* barium indium tantalate (space group Fm-3m, no. 225), indium-on-tantalum antisite (In_Ta), at the chemical potential limit most favorable to the defect: r2SCAN with HSE06 band edges (remark: further charges may be stable) formation energy with Fermi level at valence band top (charge +1) 2.99 eV, formation energy with Fermi level at valence band top (charge 0) 2.99 eV, formation energy with Fermi level at valence band top (charge -1) 4.06 eV, formation energy with Fermi level at valence band top (charge -2) 4.43 eV
* NaCdAs (space group Pnma, no. 62), interstitial sodium (Na_i), at the chemical potential limit most favorable to the defect: r2SCAN with HSE06 band edges formation energy with Fermi level at valence band top (charge +1) 0.83 eV, formation energy with Fermi level at valence band top (charge 0) 1.06 eV
* RbOH·H2O (space group Cmc21), O vacancy, site 4a at 0 0.47 0.1, in the growth that favours it most: r2SCAN with HSE06 band edges (remark: further charges may be stable) formation energy with Fermi level at valence band top (charge +2) -4.29 eV, formation energy with Fermi level at valence band top (charge +1) -0.30 eV, formation energy with Fermi level at valence band top (charge 0) 1.73 eV
* ordered Mg0.5Cd0.5O (space group R3m, no. 160), oxygen vacancy (V_O), 3a site at x = 0, y = 0, z = 0.89, growth conditions giving the lowest defect formation energy: r2SCAN with HSE06 band edges (remark: further charges may be stable) formation energy with Fermi level at valence band top (charge +2) -1.74 eV, formation energy with Fermi level at valence band top (charge +1) -0.99 eV, formation energy with Fermi level at valence band top (charge 0) 0.04 eV
* ZnBeGe2N4 (space group I-4, no. 82), aluminum atom occupying a beryllium lattice site (Al_Be), assuming phase equilibrium with the bulk decomposition products: r2SCAN with HSE06 band edges formation energy with Fermi level at valence band top (charge +1) -1.79 eV, formation energy with Fermi level at valence band top (charge 0) 2.00 eV
* Sr2MgH6 (space group P-3m1, no. 164), sodium atom occupying a strontium lattice site (Na_Sr), assuming phase equilibrium with the bulk decomposition products: r2SCAN with HSE06 band edges formation energy with Fermi level at valence band top (charge +1) 0.34 eV, formation energy with Fermi level at valence band top (charge -1) 2.90 eV
* strontium disulfide (space group I4/mcm, no. 140), strontium vacancy (V_Sr), at the chemical potential limit most favorable to the defect: r2SCAN with HSE06 band edges (remark: further charges may be stable) formation energy with Fermi level at valence band top (charge -2) 2.02 eV
* γ-YDS, chromium atom occupying an yttrium lattice site (Cr_Y), at the chemical potential limit most favorable to the defect: r2SCAN with HSE06 band edges formation energy with Fermi level at valence band top (charge -3) 19.20 eV
* fergusonite yttrium orthotantalate (space group C2/c, no. 15), oxygen vacancy (V_O), at (0.24, 0.47, 0.21), Wyckoff 8f, defect E_form minimized over allowed chemical potentials: r2SCAN with HSE06 band edges formation energy with Fermi level at valence band top (charge +2) -5.58 eV, formation energy with Fermi level at valence band top (charge +1) -2.14 eV, formation energy with Fermi level at valence band top (charge 0) 1.71 eV, formation energy with Fermi level at valence band top (charge -1) 6.83 eV, formation energy with Fermi level at valence band top (charge -2) 12.43 eV
* Rb2Pd3Se4 (space group Fddd, no. 70), fluorine atom occupying a selenium lattice site (F_Se), at the chemical potential limit most favorable to the defect: r2SCAN+rVV10 with HSE06 band edges formation energy with Fermi level at valence band top (charge +1) 1.41 eV, formation energy with Fermi level at valence band top (charge 0) 2.12 eV, formation energy with Fermi level at valence band top (charge -1) 3.40 eV
* alpha-magnesium sulphate, interstitial magnesium (Mg_i), at the chemical potential limit most favorable to the defect: r2SCAN with HSE06 band edges (remark: further charges may be stable) formation energy with Fermi level at valence band top (charge +2) -4.62 eV, formation energy with Fermi level at valence band top (charge +1) 0.46 eV, formation energy with Fermi level at valence band top (charge 0) 4.84 eV
* CaLaAgTe3 (space group P21/m, no. 11), calcium-on-silver antisite (Ca_Ag), at the chemical potential limit most favorable to the defect: r2SCAN+rVV10 with HSE06 band edges formation energy with Fermi level at valence band top (charge +1) 1.24 eV, formation energy with Fermi level at valence band top (charge 0) 2.47 eV
* Y3ScO6 (space group R-3, no. 148), yttrium-on-scandium antisite (Y_Sc), 3b lattice site, (x, y, z) = (0, 0, 0.5), growth limit where this defect forms most easily: r2SCAN with HSE06 band edges formation energy with Fermi level at valence band top (charge 0) 0.05 eV, formation energy with Fermi level at valence band top (charge -1) 5.80 eV, formation energy with Fermi level at valence band top (charge -2) 11.81 eV
* BaAl4O7 (space group Pmn21, no. 31), thulium atom occupying a barium lattice site (Tm_Ba), at the chemical potential limit most favorable to the defect: r2SCAN with HSE06 band edges (remark: further charges may be stable) formation energy with Fermi level at valence band top (charge +1) -2.09 eV, formation energy with Fermi level at valence band top (charge 0) 3.07 eV, formation energy with Fermi level at valence band top (charge -1) 9.49 eV
* GeSiO4 (space group P3121), Ge on Si's site, in the growth that favours it most: r2SCAN with HSE06 band edges (remark: further charges may be stable) formation energy with Fermi level at valence band top (charge 0) 0.31 eV
* Li8Nb2O9 (space group P-1, no. 2), interstitial lithium (Li_i), at the chemical potential limit most favorable to the defect: r2SCAN with HSE06 band edges (remark: further charges may be stable) formation energy with Fermi level at valence band top (charge +1) -2.90 eV, formation energy with Fermi level at valence band top (charge 0) 1.35 eV
* Cs2LiScCl6 (space group R-3m), Li vacancy, in the growth that favours it most: r2SCAN+rVV10 with HSE06 band edges (remark: further charges may be stable) formation energy with Fermi level at valence band top (charge +1) 1.66 eV, formation energy with Fermi level at valence band top (charge 0) 1.15 eV, formation energy with Fermi level at valence band top (charge -1) 2.58 eV
* CdIn2GeAs4 (space group I-42m, no. 121), praseodymium atom occupying a cadmium lattice site (Pr_Cd), at the chemical potential limit most favorable to the defect: r2SCAN+rVV10 with HSE06 band edges formation energy with Fermi level at valence band top (charge +1) 1.47 eV, formation energy with Fermi level at valence band top (charge 0) 1.93 eV
* neodymium hydroxide sulfate (space group P21/c, no. 14), zirconium atom occupying a neodymium lattice site (Zr_Nd), at the chemical potential limit most favorable to the defect: r2SCAN with HSE06 band edges formation energy with Fermi level at valence band top (charge +1) -1.84 eV, formation energy with Fermi level at valence band top (charge 0) 3.14 eV, formation energy with Fermi level at valence band top (charge -1) 9.78 eV
* In3AsSe3 (space group Cm), Cl on Se's site, site 2a at 0.18 0 0.09, in the growth that favours it most: r2SCAN+rVV10 with HSE06 band edges formation energy with Fermi level at valence band top (charge +1) -0.36 eV, formation energy with Fermi level at valence band top (charge 0) 0.53 eV, formation energy with Fermi level at valence band top (charge -1) 1.69 eV
* PbTiO3 (space group C2/c), Ni on Ti's site, site 4e at 0 0.7 0.25, in the growth that favours it most: r2SCAN with HSE06 band edges (remark: further charges may be stable) formation energy with Fermi level at valence band top (charge -2) 4.42 eV, formation energy with Fermi level at valence band top (charge -3) 8.11 eV, formation energy with Fermi level at valence band top (charge -4) 11.39 eV
* TlNdS2 (space group R-3m), Tl on S's site, in the growth that favours it most: r2SCAN+rVV10 with HSE06 band edges formation energy with Fermi level at valence band top (charge -3) 8.03 eV
* Cs3B6H12Se4Br (space group P63mc, no. 186), barium atom occupying a cesium lattice site (Ba_Cs), assuming phase equilibrium with the bulk decomposition products: r2SCAN with HSE06 band edges formation energy with Fermi level at valence band top (charge +1) -0.73 eV, formation energy with Fermi level at valence band top (charge 0) 3.72 eV, formation energy with Fermi level at valence band top (charge -1) 7.83 eV
* TeSeO4 (space group Cc, no. 9), aluminum atom occupying a tellurium lattice site (Al_Te), at the chemical potential limit most favorable to the defect: r2SCAN with HSE06 band edges (remark: further charges may be stable) formation energy with Fermi level at valence band top (charge -1) 2.76 eV, formation energy with Fermi level at valence band top (charge -2) 5.75 eV, formation energy with Fermi level at valence band top (charge -3) 8.23 eV